Calculated properties

step in which adsorbed CCH2CH2CCCH2CHC and adsorbed O react to give adsorbed CCH2CH2CCCHCHC and adsorbed OH on Ru(0001) | harmonic transition-state theory on optB88-vdW//rev-vdW-DF2 (remark: the same calculation in rev-vdW-DF2 missed its lab check on barriers) | log₁₀(k1/s⁻¹), forward step, per site with θ = 1 for each adsorbed reactant, T = 200 °C -2.9 | log₁₀(k1/s⁻¹), forward step, per site with θ = 1 for each adsorbed reactant, T = 300 °C -0.2 | log₁₀(k1/s⁻¹), forward step, per site with θ = 1 for each adsorbed reactant, T = 400 °C 1.8 | common logarithm of the rate constant of the back reaction in s⁻¹ per site, at 300 °C and unit coverages 4.4
reaction TaH3(Cp)* → TaH2(Cp)* + H* on Si-terminated TaSi2(10-12) | harmonic transition-state theory on rev-vdW-DF2 (remark: this method missed its lab check on barriers; the surface itself rearranges) | log10 k_fwd (s⁻¹) at 200 °C 9.7 | log10 k_fwd (s⁻¹) at 300 °C 10.3 | log10 k_fwd (s⁻¹) at 400 °C 10.8 | common logarithm of the rate constant of the back reaction in s⁻¹ per site, at 300 °C and unit coverages 5.2
BH2OH* → BHOH* + H* on W(110) | harmonic transition-state theory on r²SCAN+rVV10//rev-vdW-DF2 (remark: the same calculation in rev-vdW-DF2 missed its lab check on barriers) | log10 k_fwd (s⁻¹) at 200 °C 10.9 | log10 k_fwd (s⁻¹) at 300 °C 11.4 | log10 k_fwd (s⁻¹) at 400 °C 11.8 | common logarithm of the rate constant of the back reaction in s⁻¹ per site, at 300 °C and unit coverages 8.0 | log10 of the reactive sticking coefficient at 300 °C 0.0
*Ti(NH3)F → *Ti(NH3) + *F on the N/Ti-terminated TiN(100) facet | harmonic transition-state theory on r²SCAN+rVV10//rev-vdW-DF2 (remark: the same calculation in rev-vdW-DF2 missed its lab check on barriers) | log10 k_fwd (s⁻¹) at 200 °C 0.3 | log10 k_fwd (s⁻¹) at 300 °C 2.7 | log10 k_fwd (s⁻¹) at 400 °C 4.3
the reaction (EtCp)* + O* → cyclo[C(CHCH3)CHCHCHCH]* + OH* on Rh(111) | harmonic transition-state theory on RPBE//rev-vdW-DF2 (remark: the barrier may be too low, as DFT didn't follow the whole path) | log₁₀(k1/s⁻¹), forward step, per site with θ = 1 for each adsorbed reactant, T = 200 °C 3.3 | log₁₀(k1/s⁻¹), forward step, per site with θ = 1 for each adsorbed reactant, T = 300 °C 5.0 | log₁₀(k1/s⁻¹), forward step, per site with θ = 1 for each adsorbed reactant, T = 400 °C 6.2 | common logarithm of the rate constant of the back reaction in s⁻¹ per site, at 300 °C and unit coverages 5.0
reaction Co(tmeda)Cl2* → CoCl2* + tmeda* on Co(0001), tmeda: tetramethylethylenediamine | harmonic transition-state theory on optB88-vdW//rev-vdW-DF2 (remark: the same calculation in rev-vdW-DF2 missed its lab check on barriers; a bond is so stretched that an adsorbate may be little more than its pieces; a lower path, on which other bonds change too, may exist; the barrier may be far too high, as the path may not begin at the reactant's lowest pose; it probably has a faster way to split; only an estimate, as no saddle converged) | log10 k_fwd (s⁻¹) at 200 °C -7.4 | log10 k_fwd (s⁻¹) at 300 °C -4.0 | log10 k_fwd (s⁻¹) at 400 °C -1.6
decomposition of adsorbed AlH(CH3)2 to adsorbed AlH(CH3) and adsorbed CH3 on Al/Sc-terminated Al3Sc(111) | harmonic transition-state theory on r²SCAN+rVV10//rev-vdW-DF2 (remark: the same calculation in rev-vdW-DF2 missed its lab check on barriers) | log10 k_fwd (s⁻¹) at 200 °C 6.8 | log10 k_fwd (s⁻¹) at 300 °C 7.9 | log10 k_fwd (s⁻¹) at 400 °C 8.6 | common logarithm of the rate constant of the back reaction in s⁻¹ per site, at 300 °C and unit coverages 6.8 | log10 of the reactive sticking coefficient at 300 °C 0.0
HCHO* → HCO* + H* on Ir(211) | harmonic transition-state theory on rev-vdW-DF2 (remark: this method missed its lab check on barriers) | log10 k_fwd (s⁻¹) at 200 °C 12.1 | log10 k_fwd (s⁻¹) at 300 °C 12.3 | log10 k_fwd (s⁻¹) at 400 °C 12.4 | common logarithm of the rate constant of the back reaction in s⁻¹ per site, at 300 °C and unit coverages 5.4 | log10 of the reactive sticking coefficient at 300 °C 0.0
the reaction CH3CH2CH3* → CH3CH2CH2* + H* on Si-terminated tetragonal WSi2(112) | harmonic transition-state theory on r²SCAN+rVV10//rev-vdW-DF2 (remark: the same calculation in rev-vdW-DF2 missed its lab check on barriers) | log10 k_fwd (s⁻¹) at 200 °C -0.9 | log10 k_fwd (s⁻¹) at 300 °C 1.2 | log10 k_fwd (s⁻¹) at 400 °C 2.8 | common logarithm of the rate constant of the back reaction in s⁻¹ per site, at 300 °C and unit coverages -7.0 | log10 of the reactive sticking coefficient at 300 °C -11.1
reaction Cu(dmap)2* + H* → Cu(dmap)* + Hdmap* on Al-terminated θ-CuAl2(001), Hdmap: 1-dimethylamino-2-propanol, dmap: 1-dimethylamino-2-propoxide | harmonic transition-state theory on RPBE//rev-vdW-DF2 (remark: an earlier saddle may be higher) | log₁₀(k1/s⁻¹), forward step, per site with θ = 1 for each adsorbed reactant, T = 200 °C -2.7 | log₁₀(k1/s⁻¹), forward step, per site with θ = 1 for each adsorbed reactant, T = 300 °C 0.0 | log₁₀(k1/s⁻¹), forward step, per site with θ = 1 for each adsorbed reactant, T = 400 °C 1.9 | common logarithm of the rate constant of the back reaction in s⁻¹ per site, at 300 °C and unit coverages 2.0
reaction Si3H8* + Cl* → SiH3SiH2SiH2* + HCl* on Ni/Si-terminated NiSi(010) (axes b < a < c) | harmonic transition-state theory on RPBE//rev-vdW-DF2 (remark: an adsorbate has partly split) | log₁₀(k1/s⁻¹), forward step, per site with θ = 1 for each adsorbed reactant, T = 200 °C -1.8 | log₁₀(k1/s⁻¹), forward step, per site with θ = 1 for each adsorbed reactant, T = 300 °C 0.6 | log₁₀(k1/s⁻¹), forward step, per site with θ = 1 for each adsorbed reactant, T = 400 °C 2.4
reaction Mo((CH3)3CN)(N(CH3)2)2* → Mo(N(CH3)2)2* + (CH3)3CN* on Si-terminated Mo3Si(110) | harmonic transition-state theory on r²SCAN+rVV10//rev-vdW-DF2 (remark: the same calculation in rev-vdW-DF2 missed its lab check on barriers) | log10 k_fwd (s⁻¹) at 200 °C 4.6 | log10 k_fwd (s⁻¹) at 300 °C 6.1 | log10 k_fwd (s⁻¹) at 400 °C 7.1 | common logarithm of the rate constant of the back reaction in s⁻¹ per site, at 300 °C and unit coverages 0.0
reaction Al(C2H5)2* + TiCpCl3* → Al(C2H5)2Cl* + TiCpCl2* on Al-terminated Al3Ti(110) | harmonic transition-state theory on optB88-vdW//rev-vdW-DF2 (remark: the same calculation in rev-vdW-DF2 missed its lab check on barriers; a lower minimum lies just before the saddle) | log₁₀(k1/s⁻¹), forward step, per site with θ = 1 for each adsorbed reactant, T = 200 °C 11.7 | log₁₀(k1/s⁻¹), forward step, per site with θ = 1 for each adsorbed reactant, T = 300 °C 11.5 | log₁₀(k1/s⁻¹), forward step, per site with θ = 1 for each adsorbed reactant, T = 400 °C 11.5
the reaction CH3N(CH2)CCHN(CH2)CH2* → CH3N(CH)CCHN(CH2)CH2* + H* on Ni-terminated δ-Ni2Si(100) (axes b < a < c) | harmonic transition-state theory on rev-vdW-DF2 (remark: this method missed its lab check on barriers) | log10 k_fwd (s⁻¹) at 200 °C 8.5 | log10 k_fwd (s⁻¹) at 300 °C 9.2 | log10 k_fwd (s⁻¹) at 400 °C 9.7 | common logarithm of the rate constant of the back reaction in s⁻¹ per site, at 300 °C and unit coverages 9.9
step in which adsorbed CH3CC and adsorbed O react to give adsorbed CH2CC and adsorbed OH on Mo(110) | harmonic transition-state theory on r²SCAN+rVV10//rev-vdW-DF2 (remark: the same calculation in rev-vdW-DF2 missed its lab check on barriers) | log₁₀(k1/s⁻¹), forward step, per site with θ = 1 for each adsorbed reactant, T = 200 °C -4.9 | log₁₀(k1/s⁻¹), forward step, per site with θ = 1 for each adsorbed reactant, T = 300 °C -1.8 | log₁₀(k1/s⁻¹), forward step, per site with θ = 1 for each adsorbed reactant, T = 400 °C 0.4 | common logarithm of the rate constant of the back reaction in s⁻¹ per site, at 300 °C and unit coverages 9.3
BC* → B* + C* on NiSi2(111) (Si-terminated) | harmonic transition-state theory on rev-vdW-DF2 (remark: this method missed its lab check on barriers) | log10 k_fwd (s⁻¹) at 200 °C -9.8 | log10 k_fwd (s⁻¹) at 300 °C -5.8 | log10 k_fwd (s⁻¹) at 400 °C -3.0
the reaction SiHOC(CH3)(CHC(CH3)(O))* → SiOC(CH3)(CHC(CH3)(O))* + H* on Si-terminated CoSi2(111) | harmonic transition-state theory on RPBE//rev-vdW-DF2 | log10 k_fwd (s⁻¹) at 200 °C 2.3 | log10 k_fwd (s⁻¹) at 300 °C 4.3 | log10 k_fwd (s⁻¹) at 400 °C 5.6 | common logarithm of the rate constant of the back reaction in s⁻¹ per site, at 300 °C and unit coverages -1.6
decomposition of adsorbed SiH3SiH2 to adsorbed SiH3 and adsorbed SiH2 on Co/Si-terminated CoSi(100) | harmonic transition-state theory on optB88-vdW//rev-vdW-DF2 (remark: the same calculation in rev-vdW-DF2 missed its lab check on barriers; the saddle has no imaginary mode on a rigid slab) | log10 k_fwd (s⁻¹) at 200 °C 9.0 | log10 k_fwd (s⁻¹) at 300 °C 9.6 | log10 k_fwd (s⁻¹) at 400 °C 10.1 | common logarithm of the rate constant of the back reaction in s⁻¹ per site, at 300 °C and unit coverages 12.6
the reaction RhH* + H* → Rh* + H2* on Al/Rh-terminated RhAl(110) | harmonic transition-state theory on optB88-vdW//rev-vdW-DF2 (remark: the same calculation in rev-vdW-DF2 missed its lab check on barriers; only an estimate, as no saddle converged) | log₁₀(k1/s⁻¹), forward step, per site with θ = 1 for each adsorbed reactant, T = 200 °C -1.8 | log₁₀(k1/s⁻¹), forward step, per site with θ = 1 for each adsorbed reactant, T = 300 °C 0.6 | log₁₀(k1/s⁻¹), forward step, per site with θ = 1 for each adsorbed reactant, T = 400 °C 2.4 | common logarithm of the rate constant of the back reaction in s⁻¹ per site, at 300 °C and unit coverages 4.7
elementary step *Al(CH3CH(CH2)CH3)2I → *Al(CH3CH(CH2)CH3)2 + *I over the Al-terminated Al3Ta (110) facet | harmonic transition-state theory on r²SCAN+rVV10//rev-vdW-DF2 (remark: the same calculation in rev-vdW-DF2 missed its lab check on barriers; a lower path, on which other bonds change too, may exist) | log10 k_fwd (s⁻¹) at 200 °C 4.6 | log10 k_fwd (s⁻¹) at 300 °C 6.0 | log10 k_fwd (s⁻¹) at 400 °C 7.1 | common logarithm of the rate constant of the back reaction in s⁻¹ per site, at 300 °C and unit coverages 6.3 | log10 of the reactive sticking coefficient at 300 °C 0.0
dissociation of adsorbed CCN into adsorbed CN and adsorbed C on the Si-terminated (112) surface of tetragonal MoSi2 | harmonic transition-state theory on RPBE//rev-vdW-DF2 | log10 k_fwd (s⁻¹) at 200 °C -5.5 | log10 k_fwd (s⁻¹) at 300 °C -2.2 | log10 k_fwd (s⁻¹) at 400 °C 0.2
step in which adsorbed CH3C(N)NCHO and adsorbed O react to give adsorbed CH3C(N)NCO and adsorbed OH on Cu(111) | harmonic transition-state theory on rev-vdW-DF2 (remark: this method missed its lab check on barriers) | log₁₀(k1/s⁻¹), forward step, per site with θ = 1 for each adsorbed reactant, T = 200 °C 0.2 | log₁₀(k1/s⁻¹), forward step, per site with θ = 1 for each adsorbed reactant, T = 300 °C 2.5 | log₁₀(k1/s⁻¹), forward step, per site with θ = 1 for each adsorbed reactant, T = 400 °C 4.1 | common logarithm of the rate constant of the back reaction in s⁻¹ per site, at 300 °C and unit coverages 0.0
reaction SiH3SiH2* → SiH3* + SiH2* on Si-terminated PtSi(011) (axes b < a < c) | harmonic transition-state theory on optB88-vdW//rev-vdW-DF2 (remark: the same calculation in rev-vdW-DF2 missed its lab check on barriers) | log10 k_fwd (s⁻¹) at 200 °C 4.1 | log10 k_fwd (s⁻¹) at 300 °C 5.5 | log10 k_fwd (s⁻¹) at 400 °C 6.6 | common logarithm of the rate constant of the back reaction in s⁻¹ per site, at 300 °C and unit coverages 2.7
formation of MoCl3* and Cl* from MoCl4* on the Mo/N-terminated β-Mo2N(001) slab | harmonic transition-state theory on r²SCAN+rVV10//rev-vdW-DF2 (remark: the same calculation in rev-vdW-DF2 missed its lab check on barriers; may include the slab's own magnetism; it probably has a faster way to split) | log10 k_fwd (s⁻¹) at 200 °C 3.0 | log10 k_fwd (s⁻¹) at 300 °C 4.7 | log10 k_fwd (s⁻¹) at 400 °C 5.9